Calculated properties

With ωB97M-V//ωB97X-D3(BJ), we obtain for gas-phase negative ion formation via e⁻ + VO$_2$Cl → VOCl + O⁻ (remark: not checked against measurements; unsure, as CCSD(T) disagrees) a thermochemical threshold energy at 0 K of 3.47 eV.
Calculations on a C atom (in C7H11NZr; bonded to 3 H and N; one of 2 alike) of the adsorbed product of the step O-Zr(C5H5)(NMe2)2* + H → O-Zr(C5H5)(NMe2)* + HNMe2 (earlier: ZrCp(NMe2)3 binds at O-H and loses NMe2 as HNMe2) on α-cristobalite SiO2(101) with 4.9 single silanols per nm² (coverage 0.61 per nm²) with HSE06 ΔSCF on r2SCAN+rVV10 geometries (remark: its lab check passed, but had no case like this; the product may have lower forms) yield a core-level C 1s binding energy (from the vacuum level of the adsorbate-free surface, calibrated to one measured line) of 290.44 eV.
With r2SCAN ΔSCF on r2SCAN+rVV10 geometries, we obtain for a surface Ni atom (bonded to 4 Si, and to C of the adsorbate; 0.3 Å above the adsorbate-free surface's top heavy atom) beside reacted Cr(CO)6 (split into C5CrO5 (on Ni and Si) and CO (on Ni)) on pristine NiSi(010) in the Pnma setting with b as the smallest lattice parameter (θ = 0.89 nm⁻²) (remark: its lab check passed, but had no case like this; the thin slab distorts; the surface is metastable, as it has a lower form; its calibration, in a metal, may not carry over; other products may be lower) a core-level Ni 2p3/2 binding energy (from the Fermi level, calibrated to one measured line) of 853.32 eV.
With ωB97M-V//ωB97X-D3(BJ), we obtain for the gas-phase dissociative ionization e⁻ + WF5(NHtBu) → WF4(NHtBu)⁺ + F + 2 e⁻ (remark: not checked against measurements) a thermochemical threshold energy at 0 K of 12.22 eV.
Calculations on germanium dangling bond with two Ge neighbors and one O neighbor, near the interface between Ge(001) and GeO$_2$ (0.9 Å into the Ge from interface 1, total charge +1, reaction: Ge-H + H on an anion → bare Ge + H2) with HISS (remark: one path at one site in one model; the reactants have a lower arrangement; not checked against measurements) yield an energy of the initial state relative to the neutral dangling bond alone, H2 in the gas and a hole at the valence edge of Ge of -0.78 eV.
With PBEsol + Landauer transport, we obtain for the Σ3 (44-5)/(-2-27)[1-10] asymmetric tilt grain boundary in CsCl-type RhAl (remark: the same calculation in r2SCAN missed its lab check on pure metals' clean boundaries; may not be converged) a specific resistance of 4.10 fΩ m², a mean electron reflection probability (incident from the (44-5) grain) of 63.5 %, a mean electron reflection probability (incident from the (-2-27) grain) of 65.5 % and a Landauer conductance per area of 0.1571 ×10¹⁵ S/m².
Calculations on [FeBr(H$_2$O)$_5$]²⁺(aq) (octahedral coordination, spin sextet) with B3LYP-D4/C-PCM with no outer waters yield a highest harmonic wavenumber of 3802 cm-1.
Calculations on the reaction [C2H3O2]* + Hf(NMe2)4 → NMe2* + [C2H3O2]Hf(NMe2)3* (Hf(NMe2)4 = tetrakis(dimethylamido)hafnium) at a full inhibitor layer of acetic acid (bound by AcOH + OH* → C2H3O2* + H2O; 5.6 per nm²) on Cu$_2$O(100) slab with 5.6 bridge-bonded OH per nm² (native Cu oxide model) (1.43 nm² slab cell, gas phase at 10 Pa) with transition-state theory on optB88-vdW//r2SCAN+rVV10 (remark: not checked against measurements; an unconfirmed saddle; in the adsorbed product the ligand only bridges to the surface; with estimated vibrations) yield a log10 of the reverse rate constant in s⁻¹ (250 °C) of 3.0.
Calculations on the breakup of free Ni(CO)(PF$_3$)⁺ into the CO⁺ fragment ion and its neutral partner Ni(PF$_3$) with ωB97M-V//ωB97X-D3(BJ) (remark: not checked against measurements; the double hybrid and the other functionals disagree) yield a dissociation energy at 0 K of 8.70 eV.
With one-shot HSE06 on r2SCAN+rVV10 orbitals and geometries, we obtain for a vacuum-separated HfO$_2$ (011) slab containing 4 cation planes and constructed from the non-centrosymmetric orthorhombic structure (space group Pca2_1) (bulk P ∥ c, clean slab) (remark: not checked against measurements; it may have no barrier to the lower form; only metastable; the k-mesh can miss a band edge) an electron affinity (from the bulk band edge, polarization's positive face) of 0.78 eV and an electron affinity (from the bulk band edge, polarization's negative face) of 1.46 eV.
With HISS, we obtain for a Si dangling bond (backed by three O) with added SH near the interface of SiO2 on Si(001) (at a depth of 3.1 Å in amorphous SiO$_2$ from interface 1) (remark: one site in one model; the site was built around H, so may be tight; a lower structure may be missing; not checked against measurements) a binding energy (positive if bound) relative to a free SH radical (charge 0 before and after) of 4.15 eV, a binding energy (positive if bound) relative to a free SH radical (Fermi level at the VBM of Si) of 3.72 eV, a binding energy (positive if bound) relative to a free SH radical (Fermi level at mid-gap of Si) of 4.15 eV and a binding energy (positive if bound) relative to a free SH radical (Fermi level at the CBM of Si) of 4.15 eV.
With HISS, we obtain for a substitutional Re impurity at the Zr site (Re$_{\mathrm{Zr}}$) in baddeleyite (ZrO$_2$) (total spin moment of 2 μB in the -1 charge state and 1 μB in the -2 charge state, with a metastable structure in the -2 charge state) (remark: one charge is never the lowest (negative U); this method missed its lab check) a transition level above valence band (-1/-2) of 6.00 eV and a transition level below conduction band (-1/-2) of 0.14 eV.
Calculations on a Zn atom (neighbours O at 1.95, 1.97, 2.11 and 2.14 Å; nearest metal Zn at 2.74 Å; 2.6 Å from the defect) at an O vacancy (charge +1; the missing O was bonded to 1 Ga and 2 Zn; nearest metals Zn at 1.8 Å, Zn at 2.6 Å, Ga at 3.5 Å, Zn at 3.6 Å and Zn at 3.6 Å) in amorphous InGaZnO4 with HSE06 on r2SCAN geometries (remark: a learned potential made the glass; it may ionize in a larger cell; this form is never the stable one in HSE06) yield a net s spin on the atom (in its PAW sphere) of 0.022 electrons, a net p spin on the atom (in its PAW sphere) of 0.026 electrons and a net d spin on the atom (in its PAW sphere) of 0.019 electrons.
Calculations on the reaction N-H* + Ti(NMe2)4 → N-Ti(NMe2)3* + HNMe2 (Ti(NMe2)4 = tetrakis(dimethylamido)titanium) at a full inhibitor layer of acetylacetone (enol) (bound by Hacac + NH2* → C5H7O2* + NH3; 3.4 per nm²), less one molecule per cell, on NH$_2$/NH-terminated amorphous Si$_3$N$_4$ (4.3 NH$_2$/nm², 4.3 NH/nm²) (slab cell with a surface area of 1.16 nm²) with optB88-vdW//r2SCAN+rVV10 (remark: not checked against measurements; its edge-sharing tetrahedra may be unusually reactive; one patch of a glass that a learned potential made; the slab has a lower form) yield a reaction energy (from the separated reactants to the adsorbed products) of 1.39 eV and a reaction energy (from the separated reactants to the separated products) of 0.41 eV.
With LAK on r2SCAN geometries, we obtain for an H atom (of a hydroxyl; nearest O at 0.971 and 2.00 Å; its O has In at 2.19 Å (which has 6 O), In at 2.19 Å (7 O), In at 2.40 Å (6 O)) at interstitial H (charge -1; as a hydroxyl; nearest metals Ga at 2.4 Å, In at 2.4 Å, Zn at 2.6 Å, In at 2.8 Å and In at 3.1 Å) in amorphous oxide with a metal composition of In:Ga:Zn = 10:1:1 (remark: such values missed their lab check, which had only other elements; a learned potential made the glass; metals trap two of the electrons, and in HSE06 such forms are almost never as stable as charge +1; includes a lasting rearrangement of the glass) a quadrupole coupling C_Q of ²H of 0.272 MHz and a field-gradient asymmetry η of 0.06.
With B2GP-PLYP-D3(BJ)//ωB97X-D3(BJ), we obtain for F⁺ fragment ion production via e⁻ + POF$_3$ → POF$_2$ + F⁺ + 2e⁻ in the gas phase (remark: not checked against measurements) a thermochemical threshold energy at 0 K of 23.34 eV.